Formula  Symmetry  Method  Remark  Magnetization M [Bohr magnetons per atom]
NiGe3P4  I-42m  r²SCAN  -  0.00
Fe2Ni  Immm, orthorhombic  r²SCAN  -  2.17
Mg5Hg2Ga  I4/mcm, tetragonal  r²SCAN  -  0.00
Li2TeO4  P4122, tetragonal  r²SCAN  -  0.00
TlCd4O4  I4/m, tetragonal  GGA-PBEsol  -  0.00
SrZn2Sb2  I4/mmm, tetragonal  r²SCAN+rVV10  -  0.00
Fe3Co2Sn  P-3m1  r²SCAN  -  1.89
LaGa2N3  Cmc21  r²SCAN  -  0.00
pyrite FeS2  Pa-3  r²SCAN  -  0.00
PaCoPb  F-43m, cubic  r²SCAN  -  0.00
BaMg2Bi2  P-3m1, trigonal  r²SCAN+rVV10  -  0.00
Bi2Te3  C2/m  optB86b-vdW  -  0.00
GaCrF6  Imma  r²SCAN+U  -  0.00
Sc3Ti4N7  R3, rhombohedral  r²SCAN  -  0.00
CuPdPt2O4  P2/m  r²SCAN+U  -  0.00
Nb4CoSi  P4/mcc, tetragonal  r²SCAN  -  0.00
Rb2KBi2ScS6  P-3m1, trigonal  r²SCAN+rVV10  -  0.00
SbOCl2  Fddd  HSE06+D3  -  0.00
Tl2In3Ga3Te14  I-4, tetragonal  r²SCAN  -  0.00
LuCu2ScS4  P3m1, trigonal  r²SCAN  -  0.00
Ti2Ni2Sn  P4/mbm  r²SCAN  -  0.00
RaNd2BeO5  I4/mcm  r²SCAN  4f moments left out  0.00
FeCo2Ge2  Pmma, orthorhombic  r²SCAN  the magnetic order is undecided  0.73
AlTi3Mo2N3  P4/mmm, tetragonal  r²SCAN  -  0.00
PtIn2  Fm-3m  r²SCAN  -  0.00
BiGeSe3  R-3, rhombohedral  HSE06+D3  -  0.00
γ′-GaSe  -  r²SCAN+rVV10  -  0.00
Be2TiO4  Cmmm  r²SCAN  -  0.00
LiMoAsO4F2  P21212, orthorhombic  r²SCAN+rVV10  -  0.00
fluorite-type LaH2  -  r²SCAN  -  0.00
Heusler Ru2TiSn  Fm-3m  r²SCAN  -  0.00
Y2Zr3Rh2  C2/c  r²SCAN  -  0.00